Calculated properties

Crystal & Space group & Method & Density of states N(E) averaged over approximately E$_F$ ± 0.4 eV [states/eV per atom] \\
\hline
trigonal BaCuO$_2$ & P3$_1$21, No. 152 & r2SCAN+rVV10 & 0.510 \\